Formula  Functional  Remark  Valence offset (film less substrate) [eV]  Conduction offset (film less substrate) [eV]
R-3m Bi2Te3 (0001) on top of R-3m KNdTe2 (0001)  r²SCAN+rVV10 with HSE06 band edges  4f levels left out  -0.815  -2.14
I-42d MgGeAs2 (100) on top of F-43m GaAs (100), coincidence cell 2  r²SCAN+rVV10 with HSE06 band edges  -  -0.339  -0.131
R3m RbIO3(11-20) on P63/mmc WSe2(0001)  r²SCAN+rVV10 with HSE06 band edges  -  -1.28  0.896
F-43m AlAs (110) on top of P63/mmc K3Bi (10-10)  r²SCAN+rVV10 with HSE06 band edges  -  -1.43  0.382
Fm-3m PbF2 (111) on top of F-43m InP (111)B, coincidence cell 2  r²SCAN+rVV10 with HSE06 band edges  -  -2.93  1.12
Pnnm RuAs2 (010) on top of I-42d ZnCN2 (110), coincidence cell 2  r²SCAN+rVV10 with HSE06 band edges  -  1.19  -2.73
P-43m Cu3TaSe4 (100) on top of Fd-3m Si (100)  r²SCAN+rVV10 with HSE06 band edges  -  -0.902  0.377
P4/nmm NdOCl (001) on top of P63/mmc MoSe2 (0001), coincidence cell 2  r²SCAN+rVV10 with HSE06 band edges  4f levels left out  -2.57  1.97
C2/c VS4 (11-1) on top of Immm CsO (011)  r²SCAN+rVV10 with HSE06 band edges  -  -0.608  -2.28
R-3m YOF (0001) on top of P-3m1 CaCd2As2 (0001)  r²SCAN+rVV10 with HSE06 band edges  -  -3.77  1.99
P4/nmm SnO(001) on P-4m2 Ga2AsP(112) [zincblende (110)], fit 3  r²SCAN+rVV10 with HSE06 band edges  -  0.218  -1.30
R3m BaTiO3 (11-20) on top of I4/mcm BaTe2 (112), coincidence cell 2  r²SCAN+rVV10 with HSE06 band edges  -  -3.16  -0.575
P-43n Ag3PO4 (110) on top of Ibam SiSe2 (010), coincidence cell 2  r²SCAN+rVV10 with HSE06 band edges  -  0.604  -0.283
Pm-3m BaSnO3(100) on P-3m1 La2O3(0001)  r²SCAN+rVV10 with HSE06 band edges  -  -0.845  -3.53
P-6m2 InSe(0001) on Fd-3m Si(110), fit 3  r²SCAN+rVV10 with HSE06 band edges  -  0.350  0.336
P2/c InNbO4(010) on R-3c GaF3(01-12)  r²SCAN+rVV10 with HSE06 band edges  -  2.76  -0.129